Computed values

Formula	Space group	Case	Method	Remark	Result
La3Bi7	-	(010) film, about 13 Å thick, with Sn for the outermost Bi	BEEF-vdW	doubtful	D(E) averaged from about 0.2 eV below to about 0.2 eV above EF 0.728 states/eV per atom
La4AsTe3	#166	(10-10) face, thickness t = 3.8 Å	r2SCAN	-	D(E) averaged from about 0.2 eV below to about 0.2 eV above EF 0.924 states/eV per atom
GaNi7P2	#139	(100) face, thickness t = 7.2 Å	HSE06	-	D(E) averaged from about 0.2 eV below to about 0.2 eV above EF 0.316 states/eV per atom
Pd2SrSb	#62	(100) face, thickness t = 11.6 Å	TM	-	D(E) averaged from about 0.2 eV below to about 0.2 eV above EF 0.563 states/eV per atom
In2PdSr2	#12	-	HSE06	-	D(E) averaged from about 0.2 eV below to about 0.2 eV above EF 0.486 states/eV per atom
Zn2ZrMg	#225	(110) face, thickness t = 20.7 Å	LDA	-	D(E) averaged from about 0.2 eV below to about 0.2 eV above EF 0.430 states/eV per atom
PtIrGe2	#11	-	BLYP	-	D(E) averaged from about 0.2 eV below to about 0.2 eV above EF 0.168 states/eV per atom
LaZn2GaGe	Imm2	-	PBEsol	-	D(E) averaged from about 0.2 eV below to about 0.2 eV above EF 0.283 states/eV per atom
La4GeSb	-	(001) film, about 9 Å thick (on the ordered crystal's own axes), with Bi for the outermost Sb	HSE06	-	D(E) averaged from about 0.2 eV below to about 0.2 eV above EF 0.917 states/eV per atom
AuIr2Si2	#139	(101) face, thickness t = 3.5 Å	r²SCAN+SOC	doubtful	D(E) averaged from about 0.2 eV below to about 0.2 eV above EF 0.320 states/eV per atom
AuY2Mg	#123	(110) face, thickness t = 7.8 Å	PBEsol	-	D(E) averaged from about 0.2 eV below to about 0.2 eV above EF 1.086 states/eV per atom
Mg2Y3In	P4/mmm	(110) surface, 10.6 Å film	AM05	-	D(E) averaged from about 0.2 eV below to about 0.2 eV above EF 1.271 states/eV per atom
Co3Cu4	R3m	(11-20) surface, 5.0 Å film	r2SCAN	-	D(E) averaged from about 0.2 eV below to about 0.2 eV above EF 0.518 states/eV per atom; DOS spin polarization near EF -42.28 %; maximum spin magnetic moment on a single atom 2.119 Bohr magnetons
Ga5InMg6	#12	(010) face, thickness t = 6.4 Å	LDA	-	D(E) averaged from about 0.2 eV below to about 0.2 eV above EF 0.497 states/eV per atom
Nb5Cu	P4/mmm	-	GAM	-	D(E) averaged from about 0.2 eV below to about 0.2 eV above EF 1.060 states/eV per atom
Pt3Mg5	#140	(101) face, thickness t = 4.7 Å	N12	doubtful	D(E) averaged from about 0.2 eV below to about 0.2 eV above EF 0.408 states/eV per atom